First-principles data

We ran r2SCAN meta-GGA on NiSn3Sr in I4mm and found that its bulk elastic modulus is 65 GPa.